{"compound": "alpha-Al2O3", "space_group": "R-3c", "system": "nearest-neighbor C_O–Si_Al pair, charge 0, spin 1/2, about C1 symmetry, nucleus: O with 4 Al at 1.86 to 1.97 Å, 2.73 Å from the atom with the most spin", "method": "r2SCAN on HSE06 geometries", "¹⁷O NQCC [MHz]": 2.25, "spin density integrated over the atom's Voronoi cell [electrons]": 0.041}
{"compound": "monoclinic HfO2", "system": "nearest-neighbor C_O–Sc_Hf pair, charge +1, spin 1, on the O site with 3 Hf at a mean 2.08 Å, about C1 symmetry, nucleus: O with 4 Hf at 2.11 to 2.26 Å, 2.56 Å from the atom with the most spin", "method": "DD-PBE0 on HSE06 geometries", "remark": "the ground state is unsure; the sign means little, as η is near 1", "¹⁷O NQCC [MHz]": -1.03}